Computed values

compound, space group, theory, result
C10H18N2S2, C2/c, r²SCAN+rVV10, average net Bader charge per C atom 0.18 e; average net Bader charge per H atom 0.04 e; average net Bader charge per N atom -1.24 e; average net Bader charge per S atom 0.02 e
Li4CoCr3O8 (lithium cobalt chromium oxide), P2/m, r²SCAN+U, zz component of the Co electric-field-gradient tensor in its principal axis system -0.28 ×10²¹ V/m²; η_Q(Co) 0.13; magnitude of the Co quadrupole coupling constant 2.89 MHz; highest Co NQR frequency 0.618 MHz
KAuF4 (potassium gold fluoride), I4/mcm, r²SCAN, incompressibility 28 GPa
LiCdGaF6 (lithium cadmium gallium fluoride), P-31c, r²SCAN, d_NN(Ga–F) 1.89 angstrom; d_NN(Li–F) 2.00 angstrom; d_NN(Cd–F) 2.24 angstrom
L21 MnCo2As, -, r²SCAN, average net Bader charge per Mn atom 0.64 e; average net Bader charge per Co atom -0.08 e; average net Bader charge per As atom -0.47 e
MgSnTe2 (magnesium tin telluride), R-3m, r²SCAN+rVV10, interband transition threshold 1.47 eV; solar absorptance α_s (opaque) 54 %; visible light transmittance of a 10 nm film 17 %; width of the photon-energy range with hyperbolic dispersion 0.00 eV; interband ε_2 averaged over 800–2500 nm 0.26
CaFe2O4, Fd-3m, r²SCAN+U, zz component of the O electric-field-gradient tensor in its principal axis system -4.31 ×10²¹ V/m²; η_Q(O) 0.10; magnitude of the O quadrupole coupling constant 2.67 MHz; highest O NQR frequency 0.799 MHz
Ta3Rh, Pm-3n, r²SCAN, imaginary dielectric function ε_2 (interband only) at 0.5 eV 87; imaginary dielectric function ε_2 (interband only) at 0.75 eV 67; imaginary dielectric function ε_2 (interband only) at 1 eV 50; imaginary dielectric function ε_2 (interband only) at 1.25 eV 44; imaginary dielectric function ε_2 (interband only) at 1.5 eV 42; imaginary dielectric function ε_2 (interband only) at 2 eV 40
K3Dy2TmO6, C2/m, r²SCAN, number of 3p electrons per potassium atom in filled states 6.0; occupied K 3p band center relative to the valence band maximum -12.22 eV; number of 5d electrons per dysprosium atom in filled states 1.3; occupied Dy 5d band center relative to the valence band maximum -1.66 eV; number of 5d electrons per thulium atom in filled states 1.2; occupied Tm 5d band center relative to the valence band maximum -1.64 eV
CuNiGeS4, Imma, r²SCAN, theoretical width of the forbidden gap in the insulating spin sub-band 0.42 eV
KTi2F7 (potassium titanium fluoride), P2/m, r²SCAN+U, mean atomic spin moment of titanium including its induced spin density 1 μ_B
KVPO4·H2O, Pmn21, r²SCAN+U, electron band mass 0.49 mₑ
Ca2Pd2Au5In, P4/mbm, r²SCAN, imaginary dielectric function ε_2 (interband only) at 3 eV 8.8; imaginary dielectric function ε_2 (interband only) at 5 eV 4.8
KIn2CrCl6 (potassium indium chromium chloride), P21/c, r²SCAN+U+rVV10, magnetization 0.13 T
Zr6Ga3C2N, C2/m, r²SCAN, C11 280 GPa; C12 68.0 GPa; C13 83.0 GPa; C22 280 GPa; C23 84.1 GPa; C33 226 GPa
inverse spinel Zn2SnO4, P4122, r²SCAN, average net Bader charge per Zn atom 1.34 e; average net Bader charge per Sn atom 2.53 e; average net Bader charge per O atom -1.30 e